compound	system	functional	product bond length r(Si–N) for the newly formed bond [Å]
Si(100)-(2×1), with one NH2 and one H on each dimer, and every NH2 on the same side of the row	reaction N-H* + Si2Cl6 → N-Si(SiCl3)Cl2* + HCl (first ligand exchange; SiCl3 = trichlorosilyl), 1.18 nm² cell	r2SCAN+rVV10	1.68